Relaxed structures from a DFT study of a Si vacancy near the interface of HfO2 on Si(001)

They can include metastable forms and reference structures, such as a clean host or a free molecule. Learned potentials proposed many of the starting structures, and made any amorphous part.

A periodic cell (H4Hf39O90Si103, charge -1, net moment 1 μB), relaxed in r2SCAN:
236
Lattice="10.8885 0 0 0 10.8885 0 -0.3885 -0.5417 31.6355" pbc="T T T"
O 1.346 9.289 0.191
O 1.222 4.103 0.281
Si 7.649 8.329 0.393
Si 0.181 10.426 0.429
Si 5.378 10.665 0.453
Si 2.431 3.023 0.556
Si 5.858 4.905 0.744
Si 0.008 5.136 0.678
Si 2.41 8.164 0.73
Si 7.476 3.102 0.776
Si 1.259 1.263 1.702
Si 9.34 9.418 1.717
Si 6.56 1.261 1.893
Si 6.719 6.732 1.914
Si 3.957 9.443 1.915
Si 4.001 4.042 1.954
Si 9.339 3.968 1.958
Si 1.167 6.683 2.016
Si 2.574 -0.035 3.203
Si 10.763 2.548 3.193
Si 10.64 8.091 3.233
Si 8.03 10.777 3.174
Si 5.243 2.598 3.321
Si 2.62 5.375 3.322
Si 8.073 5.409 3.325
Si 5.309 8.05 3.268
Si 1.179 9.465 4.541
Si 9.37 1.25 4.577
Si 1.241 3.949 4.606
Si 6.655 4.002 4.62
Si 6.692 9.397 4.614
Si 3.9 1.254 4.665
Si 3.958 6.725 4.685
Si 9.401 6.738 4.696
Si 10.718 -0.097 5.944
Si 2.546 8.108 5.944
Si 2.607 2.645 6.041
Si 8.021 2.629 5.964
Si 5.312 5.331 6.045
Si 10.777 5.344 5.973
Si 5.314 10.781 5.951
Si 7.996 8.013 6.068
Si 1.201 1.262 7.303
Si 6.621 1.285 7.336
Si 9.384 4.007 7.329
Si 1.237 6.718 7.337
Si 3.942 9.428 7.302
Si 9.372 9.436 7.332
Si 4.031 3.951 7.467
Si 6.689 6.576 7.503
Si 2.574 -0.081 8.637
Si 10.752 2.648 8.64
Si 8.002 -0.074 8.661
Si 2.599 5.364 8.714
Si 5.287 8.064 8.683
Si 10.737 8.091 8.679
Si 5.485 2.66 8.91
Si 8.06 5.143 8.947
Si 3.896 1.297 9.99
Si 9.232 1.458 9.961
Si 1.173 4.03 10.047
Si 9.383 6.737 10.044
Si 1.168 9.527 9.996
Si 6.599 9.479 10.033
Si 3.931 6.755 10.073
Si 7.619 3.138 10.752
Si 10.671 0.077 11.309
Si 5.219 -0.028 11.387
Si 2.544 2.661 11.38
Si 5.302 5.387 11.426
Si 10.728 5.414 11.431
Si 7.949 8.085 11.359
Si 2.533 8.174 11.382
Si 6.568 1.62 12.414
Si 9.199 4.053 12.603
Si 9.317 9.546 12.568
Si 3.9 4.047 12.726
Si 1.224 6.794 12.741
Si 1.147 1.359 12.773
Si 6.604 6.754 12.811
Si 3.858 9.513 12.788
Si 7.945 0.191 13.683
Si 10.658 8.195 13.945
Si 5.263 2.714 14.086
Si 10.663 2.791 14.065
Si 2.625 5.444 14.106
Si 5.202 8.131 14.139
Si 2.505 0.009 14.178
Si 7.989 5.383 14.16
Si 6.662 9.706 15.069
Si 9.204 1.369 15.254
Si 9.43 6.803 15.385
Si 1.095 9.455 15.421
Si 3.94 1.346 15.539
Si 1.245 4.118 15.482
Si 6.573 4.052 15.57
Si 3.911 6.762 15.636
Si 8.079 8.418 16.362
Si 10.295 -0.238 16.522
Si 1.958 7.65 16.649
Si 5.53 0.029 16.726
Si 0.303 5.904 16.698
Si 7.655 2.328 16.758
Si 2.881 3.006 16.869
Si 5.131 5.233 17.082
O 9.143 9.538 17.173
O 6.611 1.147 17.324
O 6.927 7.754 17.264
O 4.002 4.062 17.568
H 8.363 2.867 17.948
O 4.991 9.926 17.949
O 10.565 0.463 17.999
H 2.134 8.076 18.057
O -0.035 5.451 18.219
O 2.343 2.36 18.283
O 5.751 5.788 18.508
Hf 5.965 8.027 19
Hf 9.214 10.247 19.282
Hf 0.98 1.416 19.435
O 7.709 8.992 19.396
O 1.66 10.318 19.527
O 3.901 7.911 19.57
Hf 3.667 10.02 19.682
O 10.562 2.859 19.778
O 8.566 6.17 19.843
O 8.066 0.906 19.875
O 4.304 1.086 19.925
O 5.951 3.033 20.024
Hf 10.105 4.879 19.954
Hf 3.911 3.192 20.169
O 10.1 8.766 20.297
Hf 6.813 4.982 20.422
O 2.46 4.584 20.476
O 8.486 3.794 20.636
O 5.477 9.759 20.612
O 6.502 7.152 20.729
O 10.472 0.397 20.767
Hf 6.225 0.933 20.758
O 4.798 5.084 21.03
O 2.063 1.99 21.055
Hf 3.329 6.641 21.126
Hf 8.365 7.867 21.162
Hf 9.199 2.03 21.362
O 0.329 5.292 21.543
Hf 0.845 9.601 21.464
O 1.508 7.665 21.573
O 2.938 10.09 21.619
O 7.617 9.899 21.888
O 7.305 1.958 22.175
O 4.02 2.908 22.216
Hf 1.653 3.824 22.274
O 4.41 7.69 22.325
O 9.13 6.372 22.419
O 6.886 4.968 22.479
O 5.235 0.499 22.637
O -0.24 2.837 22.556
Hf 3.188 0.887 22.729
Hf 5.692 9.134 22.742
O 3.028 5.453 22.929
O 10.182 8.756 22.855
Hf 0.154 6.781 22.998
Hf 5.006 4.543 23.205
O 7.401 7.972 23.249
O 1.068 -0.226 23.253
O 9.205 0.781 23.409
O 2.029 2.274 23.674
Hf 8.613 9.762 23.719
Hf 7.829 6.018 24.015
Hf 0.199 1.493 24.084
Hf 6.79 1.5 24.089
O 0.859 5.054 24.062
O 1.638 7.742 24.347
O 5.97 3.25 24.373
O 6.66 10.369 24.424
O 3.305 -0.234 24.486
O 5.723 5.997 24.516
O 9.933 6.665 24.843
O 4.965 8.596 24.758
Hf 2.615 6.001 24.952
O 3.66 4.249 25.094
O 8.542 4.425 25.221
Hf 1.662 9.591 25.265
O 0.25 2.869 25.544
O 5.138 1.348 25.613
O 8.848 9.619 25.712
O 0.724 0.411 25.792
O 7.987 1.519 25.776
Hf 10.515 4.813 25.774
O 7.651 7.048 25.845
Hf 4.788 10.282 25.895
Hf 5.676 7.263 26.103
Hf 4.381 3.003 26.415
O 3.664 6.831 26.499
O 1.413 5.668 26.554
Hf 9.412 7.776 26.576
O 0.346 8.723 26.726
O 3.056 9.499 26.785
Hf 7.807 3.285 26.865
O 5.949 4.18 26.903
O 6.228 9.199 27.056
Hf 8.011 -0.138 27.329
Hf 0.484 1.828 27.365
O 2.511 2.694 27.354
O 9.786 3.386 27.367
O 9.895 5.997 27.522
O 9.825 0.496 27.877
O 4.505 0.314 27.96
O 7.111 1.695 28.045
Hf 2.35 6.66 28.134
O 6.122 6.724 28.12
O 8.903 8.898 28.225
O 1.442 0.217 28.553
O 3.688 5.276 28.699
Hf -0.062 9.718 28.7
O 4.741 2.939 28.768
O 7.837 4.321 28.755
Hf 3.131 9.925 28.815
Hf 5.866 4.878 28.899
Hf 10.101 4.624 29.038
O 1.646 8.455 28.997
O 0.537 2.967 29.104
O 6.94 -0.459 29.202
Hf 2.514 3.605 29.179
O 1.211 5.359 29.19
O 4.375 8.422 29.24
Hf 6.364 8.463 29.2
Hf 5.645 1.156 29.304
O 7.49 7.316 30.491
O 10.244 10.195 30.54
O 4.452 -0.062 30.672
O 2.796 2.393 30.746
O 5.394 4.798 30.818
H 7.282 2.214 30.926
O 9.803 5.081 30.941
H 2.666 6.946 31.201
O 6.098 8.971 31.578

A periodic cell (H4Hf39O90Si103, charge -1, net moment 1 μB), relaxed in r2SCAN:
236
Lattice="10.8885 0 0 0 10.8885 0 -0.3885 -0.5417 31.6355" pbc="T T T"
O 1.314 9.396 0.182
O 1.175 4.192 0.29
Si 7.619 8.431 0.424
Si 0.141 10.526 0.425
Si 5.337 10.745 0.45
Si 2.387 3.119 0.58
Si 5.808 5.022 0.746
Si 10.849 5.233 0.668
Si 2.368 8.262 0.723
Si 7.418 3.221 0.764
Si 1.207 1.364 1.715
Si 9.302 9.543 1.736
Si 6.507 1.378 1.87
Si 9.28 4.079 1.947
Si 6.666 6.842 1.93
Si 3.907 9.543 1.91
Si 3.949 4.164 1.965
Si 1.107 6.793 2
Si 2.526 0.057 3.204
Si 7.992 0.053 3.169
Si 10.698 2.664 3.188
Si 10.597 8.2 3.237
Si 5.2 2.709 3.313
Si 2.551 5.495 3.32
Si 8.03 5.522 3.327
Si 5.253 8.169 3.276
Si 3.851 1.363 4.649
Si 9.328 1.402 4.619
Si 1.147 4.079 4.595
Si 6.612 4.115 4.612
Si 1.13 9.569 4.553
Si 6.656 9.554 4.567
Si 3.866 6.857 4.685
Si 9.356 6.852 4.701
Si 5.274 0.005 5.935
Si 10.673 0.01 5.953
Si 2.5 2.74 5.98
Si 7.998 2.824 6.02
Si 5.25 5.459 5.986
Si 10.719 5.472 6.021
Si 2.444 8.204 5.993
Si 7.974 8.214 6.006
Si 1.128 1.387 7.313
Si 6.626 1.382 7.299
Si 3.875 4.096 7.337
Si 6.612 6.826 7.343
Si 3.869 9.556 7.277
Si 1.087 6.864 7.449
Si 9.38 9.526 7.369
Si 9.313 4.255 7.473
Si 2.526 0.017 8.631
Si 5.208 8.176 8.625
Si 7.983 0.008 8.654
Si 5.256 2.708 8.667
Si 10.68 2.758 8.683
Si 2.526 5.462 8.705
Si 7.958 5.697 8.931
Si 10.52 8.126 8.909
Si 3.932 1.282 10.001
Si 9.367 1.348 10.025
Si 6.638 4.085 9.982
Si 3.944 6.78 10.047
Si 6.704 9.394 9.956
Si 1.209 9.504 9.965
Si 1.205 4.041 10.054
Si 8.254 7.719 10.801
Si 5.304 -0.119 11.349
Si -0.118 -0.033 11.337
Si 8.019 2.744 11.34
Si 2.582 2.633 11.399
Si 5.298 5.368 11.39
Si 2.567 8.152 11.355
Si -0.108 5.374 11.464
Si 9.369 9.276 12.355
Si 6.626 1.36 12.605
Si 6.783 6.703 12.621
Si 3.963 3.983 12.734
Si 1.297 6.734 12.733
Si 1.223 1.284 12.784
Si 9.399 4.019 12.792
Si 3.936 9.441 12.768
Si 8.034 -0.129 13.665
Si 10.705 8.111 13.901
Si 5.332 8.011 14.035
Si 5.316 2.635 14.123
Si 2.686 5.356 14.106
Si 2.587 -0.071 14.172
Si -0.097 2.667 14.163
Si 8.022 5.344 14.16
Si 6.723 9.535 15.11
Si 9.264 1.182 15.187
Si 9.505 6.731 15.377
Si 1.148 9.375 15.384
Si 1.329 4.047 15.524
Si 3.991 1.264 15.562
Si 6.648 3.975 15.582
Si 4.012 6.675 15.586
Si 8.156 8.303 16.412
Si 10.365 10.552 16.533
Si 2.054 7.583 16.597
Si 5.59 -0.066 16.718
Si 7.742 2.199 16.692
Si 0.379 5.849 16.7
Si 2.95 2.935 16.89
Si 5.198 5.162 17.089
O 9.218 9.443 17.2
O 6.688 1.045 17.294
O 7.032 7.625 17.336
O 4.071 3.991 17.575
H 8.513 2.704 17.859
O 10.612 0.412 17.991
H 2.236 8.041 17.995
O 5.046 9.855 17.958
O 0.017 5.439 18.227
O 2.394 2.315 18.306
O 5.775 5.728 18.525
Hf 5.995 7.986 19.007
Hf 9.242 10.223 19.282
Hf 1.007 1.387 19.441
O 7.722 8.988 19.41
O 1.69 10.286 19.538
O 3.926 7.878 19.577
Hf 3.698 9.989 19.694
O 10.596 2.838 19.772
O 8.099 0.889 19.876
O 4.347 1.052 19.924
O 8.603 6.155 19.857
O 5.981 3.007 20.037
Hf 10.139 4.862 19.953
Hf 3.946 3.161 20.181
O 10.119 8.748 20.306
Hf 6.839 4.955 20.43
O 2.488 4.556 20.48
O 8.518 3.774 20.629
O 5.494 9.725 20.632
O 6.528 7.123 20.731
O 10.499 0.378 20.768
Hf 6.263 0.889 20.77
O 4.823 5.061 21.043
O 2.093 1.961 21.061
Hf 3.352 6.617 21.134
Hf 8.387 7.85 21.166
Hf 9.224 2.012 21.362
O 0.353 5.281 21.544
Hf 0.871 9.585 21.474
O 1.531 7.65 21.581
O 2.965 10.071 21.63
O 7.62 9.914 21.898
O 7.331 1.942 22.176
O 4.046 2.889 22.23
Hf 1.676 3.81 22.276
O 4.435 7.666 22.332
O 9.149 6.364 22.429
O 6.912 4.959 22.486
O 5.255 0.486 22.646
O -0.213 2.825 22.552
Hf 3.207 0.876 22.736
Hf 5.702 9.124 22.757
O 3.046 5.435 22.936
O 10.198 8.75 22.859
Hf 0.173 6.773 23.003
Hf 5.031 4.533 23.214
O 7.418 7.972 23.244
O 1.088 -0.234 23.258
O 9.233 0.773 23.407
O 2.05 2.266 23.682
Hf 8.629 9.761 23.719
Hf 7.843 6.02 24.02
Hf 0.22 1.488 24.09
Hf 6.801 1.498 24.088
O 0.873 5.05 24.065
O 6.018 3.26 24.38
O 1.654 7.737 24.352
O 6.676 10.367 24.443
O 3.318 -0.244 24.491
O 5.734 5.999 24.52
O 9.949 6.669 24.848
O 4.976 8.598 24.765
Hf 2.632 5.994 24.954
O 3.678 4.239 25.104
O 8.554 4.434 25.221
Hf 1.673 9.587 25.273
O 0.258 2.87 25.546
O 5.135 1.36 25.598
O 8.869 9.627 25.712
O 0.742 0.413 25.8
O 8.001 1.524 25.773
Hf 10.525 4.816 25.776
O 7.662 7.059 25.846
Hf 4.8 10.291 25.898
Hf 5.686 7.266 26.107
Hf 4.376 2.998 26.436
O 3.671 6.84 26.497
O 1.422 5.669 26.554
Hf 9.425 7.787 26.578
O 0.362 8.722 26.735
O 3.067 9.506 26.793
Hf 7.802 3.298 26.854
O 5.94 4.189 26.908
O 6.239 9.212 27.061
Hf 8.017 -0.127 27.319
Hf 0.485 1.838 27.37
O 2.511 2.704 27.368
O 9.78 3.394 27.364
O 9.902 6.005 27.519
O 4.507 0.343 27.949
O 9.829 0.506 27.871
O 7.106 1.709 28.029
Hf 2.345 6.683 28.128
O 6.131 6.743 28.129
O 8.912 8.91 28.226
O 1.441 0.235 28.563
O 3.681 5.298 28.688
Hf -0.064 9.737 28.718
O 4.74 2.962 28.795
O 7.832 4.336 28.75
Hf 3.134 9.95 28.819
Hf 5.861 4.899 28.901
Hf 10.092 4.64 29.034
O 1.647 8.479 29.009
O 0.53 2.989 29.105
O 6.945 -0.435 29.203
Hf 2.503 3.637 29.185
O 1.207 5.384 29.191
O 4.38 8.451 29.247
Hf 6.364 8.49 29.203
Hf 5.649 1.177 29.298
O 7.486 7.4 30.532
O 10.206 10.276 30.532
O 4.416 -0.013 30.65
O 2.767 2.469 30.781
O 5.365 4.902 30.815
H 7.226 2.338 30.913
O 9.77 5.153 30.918
H 2.629 7.038 31.201
O 6.064 9.055 31.596

A periodic cell (H4Hf39O90Si103, charge -1, net moment 1 μB), relaxed in r2SCAN:
236
Lattice="10.8885 0 0 0 10.8885 0 -0.3885 -0.5417 31.6355" pbc="T T T"
O 1.288 9.377 0.186
O 1.156 4.181 0.284
Si 7.613 8.42 0.42
Si 0.122 10.513 0.432
Si 5.321 10.728 0.443
Si 2.367 3.109 0.583
Si 5.776 5.01 0.75
Si 10.824 5.213 0.668
Si 2.344 8.24 0.721
Si 7.385 3.207 0.765
Si 1.185 1.354 1.72
Si 9.282 9.54 1.75
Si 6.481 1.362 1.869
Si 9.258 4.053 1.946
Si 6.673 6.818 1.915
Si 3.889 9.523 1.897
Si 3.912 4.151 1.986
Si 1.078 6.775 1.998
Si 2.512 0.043 3.194
Si 7.973 0.061 3.178
Si 10.668 2.643 3.205
Si 5.255 8.146 3.239
Si 10.576 8.179 3.243
Si 5.179 2.693 3.319
Si 2.483 5.467 3.345
Si 8.015 5.493 3.334
Si 6.63 9.542 4.543
Si 1.112 9.561 4.542
Si 3.823 1.348 4.649
Si 6.608 4.074 4.627
Si 3.872 6.831 4.628
Si 9.285 1.419 4.659
Si 1.054 4.066 4.655
Si 9.35 6.814 4.71
Si 5.258 -0.019 5.921
Si 10.65 0.006 5.948
Si 2.49 8.195 5.921
Si 2.467 2.724 5.98
Si 5.225 5.428 5.959
Si 7.952 8.189 5.967
Si 7.991 2.859 6.119
Si 10.572 5.409 6.148
Si 6.621 1.329 7.289
Si 1.07 1.408 7.319
Si 3.891 4.041 7.328
Si 1.199 6.787 7.307
Si 6.579 6.815 7.262
Si 3.864 9.54 7.269
Si 9.351 9.496 7.333
Si 9.022 4.4 7.854
Si 2.5 0.018 8.623
Si 5.229 8.149 8.624
Si 7.989 -0.028 8.671
Si 5.279 2.664 8.668
Si 10.613 2.798 8.717
Si 2.552 5.412 8.683
Si 10.729 8.119 8.675
Si 6.887 4.062 9.668
Si 9.397 6.498 9.732
Si 3.907 1.282 9.997
Si 9.388 1.305 10.039
Si 3.977 6.738 10.014
Si 6.638 9.435 9.993
Si 1.244 9.476 9.98
Si 1.223 4.011 10.061
Si 5.466 5.322 11.196
Si 8.024 7.912 11.17
Si -0.094 -0.06 11.337
Si 8.023 2.738 11.283
Si 2.605 8.112 11.346
Si 5.263 -0.084 11.354
Si 2.597 2.635 11.39
Si -0.137 5.405 11.356
Si 9.375 9.369 12.48
Si 6.618 1.393 12.585
Si 4.049 4.008 12.632
Si 9.4 4.028 12.736
Si 1.281 6.733 12.699
Si 6.689 6.663 12.705
Si 1.232 1.287 12.778
Si 3.921 9.445 12.767
Si 8.023 -0.043 13.72
Si -0.168 8.105 13.923
Si 2.724 5.368 14.026
Si -0.096 2.694 14.128
Si 5.315 2.66 14.1
Si 5.281 8.02 14.07
Si 2.58 -0.067 14.175
Si 8.037 5.329 14.159
Si 6.721 9.54 15.106
Si 9.276 1.246 15.223
Si 9.505 6.724 15.381
Si 1.15 9.382 15.401
Si 4.001 1.272 15.544
Si 1.369 4.057 15.464
Si 6.642 3.982 15.579
Si 3.981 6.674 15.588
Si 8.156 8.307 16.406
Si 10.362 10.568 16.533
Si 2.037 7.577 16.608
Si 5.591 -0.061 16.715
Si 7.732 2.229 16.722
Si 0.386 5.829 16.677
Si 2.951 2.934 16.87
Si 5.189 5.166 17.082
O 9.211 9.456 17.189
O 6.69 1.049 17.292
O 7.026 7.633 17.325
O 4.07 3.987 17.568
H 8.463 2.752 17.905
O 10.609 0.412 17.997
H 2.231 8.007 18.013
O 5.041 9.862 17.953
O 0.022 5.388 18.196
O 2.373 2.313 18.275
O 5.768 5.735 18.517
Hf 5.995 7.988 19.003
Hf 9.242 10.224 19.283
Hf 1.01 1.388 19.438
O 7.723 8.986 19.404
O 1.691 10.287 19.535
O 3.927 7.881 19.575
Hf 3.699 9.993 19.691
O 10.593 2.832 19.775
O 8.609 6.155 19.847
O 8.098 0.89 19.874
O 4.347 1.058 19.916
Hf 10.141 4.857 19.94
O 5.985 3.01 20.034
Hf 3.95 3.166 20.186
O 10.12 8.747 20.303
Hf 6.843 4.956 20.428
O 2.489 4.558 20.476
O 8.521 3.776 20.63
O 5.496 9.728 20.628
O 6.531 7.121 20.723
O 10.5 0.376 20.767
Hf 6.263 0.891 20.768
O 4.825 5.061 21.041
O 2.097 1.966 21.056
Hf 3.353 6.619 21.133
Hf 8.387 7.851 21.163
Hf 9.226 2.011 21.362
O 0.35 5.281 21.535
Hf 0.872 9.586 21.471
O 1.532 7.649 21.579
O 2.966 10.073 21.627
O 7.622 9.913 21.894
O 7.331 1.942 22.174
O 4.05 2.888 22.23
Hf 1.673 3.812 22.273
O 4.438 7.666 22.329
O 9.147 6.366 22.425
O 6.911 4.961 22.483
O 5.254 0.486 22.643
O -0.214 2.826 22.551
Hf 3.206 0.875 22.737
Hf 5.702 9.127 22.758
O 3.045 5.435 22.934
O 10.199 8.75 22.857
Hf 0.171 6.771 22.999
Hf 5.032 4.534 23.214
O 7.417 7.972 23.241
O 1.089 -0.231 23.253
O 9.234 0.773 23.406
O 2.049 2.269 23.678
Hf 8.629 9.761 23.717
Hf 7.842 6.021 24.019
Hf 0.22 1.488 24.089
Hf 6.799 1.498 24.087
O 0.869 5.048 24.061
O 1.652 7.734 24.349
O 6.022 3.261 24.377
O 6.674 10.366 24.439
O 3.315 -0.245 24.49
O 5.733 5.998 24.519
O 9.944 6.667 24.844
O 4.974 8.597 24.764
Hf 2.627 5.991 24.954
O 3.676 4.236 25.104
O 8.549 4.433 25.22
Hf 1.67 9.583 25.273
O 0.256 2.869 25.546
O 5.129 1.361 25.594
O 8.865 9.626 25.71
O 0.738 0.411 25.797
O 7.997 1.521 25.771
Hf 10.52 4.814 25.775
O 7.658 7.059 25.844
Hf 4.795 10.291 25.898
Hf 5.682 7.264 26.108
Hf 4.366 2.994 26.441
O 3.666 6.838 26.496
O 1.417 5.668 26.552
Hf 9.423 7.785 26.578
O 0.359 8.719 26.733
O 3.063 9.505 26.79
Hf 7.794 3.296 26.852
O 5.93 4.185 26.91
O 6.234 9.208 27.06
Hf 8.012 -0.131 27.319
Hf 0.478 1.834 27.37
O 2.503 2.7 27.371
O 9.773 3.391 27.361
O 9.895 6.001 27.517
O 4.502 0.339 27.947
O 9.823 0.502 27.872
O 7.099 1.704 28.027
Hf 2.34 6.679 28.128
O 6.125 6.737 28.13
O 8.908 8.907 28.224
O 1.435 0.232 28.563
O 7.823 4.33 28.748
O 3.673 5.291 28.684
Hf -0.071 9.734 28.723
O 4.732 2.955 28.796
Hf 3.128 9.946 28.819
Hf 5.852 4.892 28.904
Hf 10.084 4.636 29.032
O 1.64 8.477 29.009
O 0.521 2.985 29.104
O 6.939 -0.441 29.202
Hf 2.494 3.632 29.189
O 1.199 5.38 29.19
O 4.368 8.44 29.239
Hf 6.356 8.485 29.203
Hf 5.645 1.172 29.299
O 7.488 7.399 30.526
O 10.194 10.268 30.536
O 4.405 -0.027 30.642
O 2.753 2.462 30.785
O 5.34 4.889 30.816
H 7.188 2.326 30.91
O 9.75 5.138 30.915
H 2.6 7.018 31.195
O 6.048 9.037 31.589

A periodic cell (H4Hf39O90Si103, charge -1, net moment 1 μB), relaxed in r2SCAN:
236
Lattice="10.8885 0 0 0 10.8885 0 -0.3885 -0.5417 31.6355" pbc="T T T"
O 1.321 9.328 0.16
O 1.188 4.129 0.265
Si 7.625 8.357 0.383
Si 0.155 10.463 0.409
Si 5.346 10.686 0.429
Si 2.403 3.055 0.544
Si 7.437 3.151 0.743
Si 5.826 4.952 0.727
Si 10.863 5.165 0.656
Si 2.38 8.198 0.699
Si 1.233 1.295 1.688
Si 9.314 9.455 1.693
Si 6.526 1.304 1.848
Si 9.3 3.999 1.931
Si 3.968 4.088 1.93
Si 6.685 6.775 1.905
Si 3.919 9.48 1.891
Si 1.125 6.725 1.977
Si 8.001 10.831 3.127
Si 2.543 -0.005 3.192
Si 10.721 2.576 3.162
Si 5.273 8.105 3.248
Si 10.613 8.132 3.211
Si 5.208 2.633 3.285
Si 2.575 5.42 3.277
Si 8.045 5.447 3.302
Si 1.189 3.991 4.546
Si 1.143 9.503 4.536
Si 3.872 1.294 4.643
Si 9.345 1.272 4.556
Si 6.617 4.037 4.576
Si 3.891 6.787 4.634
Si 6.662 9.474 4.569
Si 9.373 6.782 4.669
Si 5.296 -0.05 5.947
Si 8.005 2.68 5.92
Si 10.751 5.38 5.944
Si 2.501 8.149 5.947
Si 10.677 -0.075 5.954
Si 2.525 2.674 5.976
Si 5.25 5.388 5.952
Si 7.964 8.091 6.006
Si 1.146 1.315 7.299
Si 6.639 1.345 7.316
Si 3.91 4.032 7.334
Si 9.342 4.062 7.268
Si 6.623 6.672 7.339
Si 1.173 6.759 7.337
Si 3.91 9.483 7.285
Si 9.338 9.445 7.352
Si 2.55 -0.032 8.647
Si 7.989 -0.037 8.68
Si 10.69 2.722 8.657
Si 5.388 2.8 8.708
Si 2.558 5.411 8.692
Si 10.603 8.002 8.73
Si 5.274 8.094 8.654
Si 6.905 4.39 9.821
Si 3.933 1.363 9.978
Si 9.354 1.36 10.018
Si 1.173 4.051 10.049
Si 9.149 6.499 9.957
Si 1.169 9.457 9.967
Si 6.611 9.469 10.027
Si 3.932 6.772 10.053
Si -0.129 -0.013 11.325
Si 8.02 2.847 11.272
Si 5.37 5.402 11.332
Si 7.967 8.036 11.329
Si 5.238 -0.021 11.361
Si 2.564 2.68 11.38
Si 10.698 5.431 11.395
Si 2.552 8.158 11.363
Si 6.602 1.479 12.568
Si 9.35 9.477 12.555
Si 3.973 4.048 12.69
Si 1.24 6.767 12.718
Si 1.206 1.324 12.775
Si 9.384 4.057 12.79
Si 6.622 6.745 12.805
Si 3.887 9.499 12.773
Si 7.997 0.07 13.757
Si 10.691 8.154 13.946
Si 5.286 2.705 14.113
Si 2.673 5.422 14.074
Si 5.224 8.101 14.137
Si 2.551 -0.022 14.184
Si -0.109 2.725 14.162
Si 8.003 5.375 14.191
Si 6.693 9.624 15.124
Si 9.247 1.318 15.281
Si 9.472 6.771 15.402
Si 1.126 9.424 15.419
Si 1.334 4.1 15.503
Si 3.975 1.316 15.556
Si 6.606 4.028 15.598
Si 3.934 6.733 15.635
Si 8.12 8.36 16.408
Si 10.333 -0.281 16.544
Si 5.567 -0.004 16.74
Si 0.346 5.872 16.704
Si 1.99 7.624 16.651
Si 7.694 2.295 16.772
Si 2.929 2.976 16.89
Si 5.16 5.211 17.1
O 9.184 9.494 17.198
O 6.649 1.114 17.334
O 6.982 7.68 17.314
O 4.048 4.027 17.594
O 10.593 0.436 18.013
H 8.402 2.836 17.961
O 5.018 9.901 17.963
H 2.163 8.055 18.058
O -0.007 5.42 18.221
O 2.369 2.34 18.297
O 5.758 5.768 18.53
Hf 5.982 8.011 19.016
Hf 9.231 10.238 19.295
Hf 0.997 1.405 19.446
O 7.719 8.992 19.407
O 1.678 10.305 19.538
O 3.916 7.899 19.576
Hf 3.684 10.008 19.693
O 10.578 2.848 19.782
O 8.585 6.163 19.847
O 8.086 0.904 19.881
O 4.327 1.074 19.928
O 5.971 3.023 20.031
Hf 10.121 4.869 19.958
Hf 3.933 3.182 20.174
O 10.116 8.756 20.303
Hf 6.83 4.971 20.43
O 2.478 4.572 20.478
O 8.505 3.786 20.642
O 5.49 9.745 20.624
O 6.52 7.141 20.739
O 10.489 0.388 20.777
Hf 6.246 0.918 20.765
O 4.815 5.075 21.04
O 2.081 1.979 21.063
Hf 3.343 6.631 21.131
Hf 8.383 7.861 21.168
Hf 9.214 2.022 21.37
O 0.347 5.288 21.542
Hf 0.863 9.594 21.471
O 1.524 7.658 21.576
O 2.956 10.082 21.629
O 7.629 9.905 21.89
O 7.318 1.953 22.179
O 4.038 2.9 22.223
Hf 1.669 3.82 22.276
O 4.425 7.68 22.328
O 9.143 6.365 22.42
O 6.902 4.96 22.485
O 5.248 0.493 22.642
O -0.222 2.836 22.556
Hf 3.203 0.884 22.733
Hf 5.703 9.129 22.748
O 3.039 5.447 22.931
O 10.193 8.751 22.856
Hf 0.167 6.777 22.999
Hf 5.019 4.539 23.209
O 7.417 7.973 23.247
O 1.079 -0.23 23.256
O 9.224 0.781 23.404
O 2.045 2.272 23.679
Hf 8.626 9.765 23.718
Hf 7.84 6.019 24.016
Hf 0.214 1.493 24.085
Hf 6.794 1.499 24.09
O 0.869 5.054 24.062
O 1.648 7.742 24.345
O 5.986 3.253 24.383
O 6.674 10.367 24.427
O 3.311 -0.235 24.488
O 5.733 6 24.513
O 9.943 6.667 24.842
O 4.972 8.6 24.755
Hf 2.625 6.002 24.952
O 3.671 4.25 25.093
O 8.552 4.428 25.218
Hf 1.666 9.59 25.264
O 0.259 2.873 25.542
O 5.14 1.349 25.604
O 8.859 9.624 25.71
O 0.732 0.413 25.793
O 7.997 1.521 25.771
Hf 10.525 4.817 25.772
O 7.66 7.053 25.841
Hf 4.789 10.285 25.896
Hf 5.684 7.266 26.097
Hf 4.386 3.003 26.413
O 3.671 6.841 26.492
O 1.422 5.674 26.553
Hf 9.42 7.782 26.574
O 0.353 8.725 26.723
O 3.058 9.504 26.784
Hf 7.81 3.29 26.856
O 5.951 4.185 26.898
O 6.232 9.203 27.054
Hf 8.015 -0.135 27.322
O 2.517 2.699 27.349
Hf 0.487 1.834 27.362
O 9.787 3.391 27.36
O 9.901 6.002 27.515
O 4.506 0.324 27.949
O 9.827 0.505 27.868
O 7.108 1.699 28.032
Hf 2.36 6.679 28.131
O 6.128 6.732 28.111
O 8.91 8.906 28.22
O 1.442 0.228 28.551
O 7.838 4.326 28.745
O 3.692 5.285 28.68
Hf -0.063 9.729 28.699
O 4.744 2.948 28.77
Hf 3.129 9.94 28.817
Hf 5.87 4.889 28.89
Hf 10.106 4.633 29.027
O 1.641 8.471 28.998
O 0.541 2.981 29.094
O 6.938 -0.452 29.199
Hf 2.516 3.621 29.167
O 1.217 5.375 29.187
O 4.357 8.413 29.217
Hf 6.347 8.473 29.19
Hf 5.647 1.165 29.293
O 7.474 7.337 30.485
O 10.218 10.24 30.523
O 4.417 -0.062 30.637
O 2.781 2.417 30.742
O 5.371 4.848 30.802
H 7.247 2.271 30.891
O 9.774 5.106 30.918
H 2.645 6.981 31.176
O 6.067 8.99 31.562
